Calculated properties

HfNb₅ in Cmmm, orthorhombic by r²SCAN (remark: metallic, and in good metals electrons carry most of the heat) => bulk-to-shear modulus ratio 5.64, v_l 4.52 km s⁻¹, shear wave velocity 1.71 km s⁻¹, mean sound velocity v_m 1.94 km s⁻¹, θ_Debye 218 K, glass limit of κ_lat 0.63 W/(m K)
CaY₂SnO₆ in R3, rhombohedral by HSE => calculated direct band gap 5.48 eV, calculated energy gap including spin-orbit interaction 5.28 eV, calculated minimum direct band gap with spin-orbit coupling 5.46 eV
Y6AlS3 in P21/m by r2SCAN+rVV10 => nearest-neighbour Y–S distance 2.69 Å, nearest-neighbour Y–Al distance 2.98 Å
NaSr₂BiO in P4/mmm, tetragonal by r2SCAN+rVV10 => volume per atom 24.9 Å³ per atom
AcScTeO₆ in P312, trigonal by r²SCAN => energy spacing of the two uppermost valence bands 0.12 eV
Ba₃Pt₂Au in Cmmm, orthorhombic by r²SCAN => DOS at the Fermi level (SOC included) 0.34 per eV per atom
Cs₃As₅O₉ in P31m, trigonal by r²SCAN => Cs 5p electron count per atom (filled states) 6.0, occupied Cs 5p band center relative to the valence band maximum -6.94 eV, As 4s electron count per atom (filled states) 1.3, occupied As 4s band center relative to the valence band maximum -6.96 eV, As 4p electron count per atom (filled states) 1.8, occupied As 4p band center relative to the valence band maximum -3.64 eV
Nb₆Co₁₆Ge₇ in Fm3̄m, cubic by r²SCAN => shear modulus 110 GPa, Young's modulus 281 GPa, Poisson ratio 0.27, mass per unit volume 9.09 g/cm3, hydrostatic bulk modulus 208 GPa, universal anisotropy index A^U 0.00
NaBi₂Cl₇ in P1̄, triclinic by r2SCAN+rVV10 => mean Na Bader volume 11.1 Å³, mean Bi Bader volume 20.3 Å³, mean Cl Bader volume 31.7 Å³
SrCaMg₂Ag₄ in R3̄m, rhombohedral by r²SCAN => nearest-neighbour Mg–Ag distance 2.79 Å, nearest-neighbour Ca–Ag distance 3.00 Å, nearest-neighbour Sr–Ag distance 3.24 Å
TiRhPtZn in I4̄m2, tetragonal by r²SCAN => Zn 3d electron count per atom (filled states) 10, centre of gravity of the occupied Zn 3d states with respect to the Fermi energy -7.47 eV
CaU₂O₆ in Immm, orthorhombic by HSE => magnitude of the largest U magnetic moment within atomic spheres 0.88 μ_B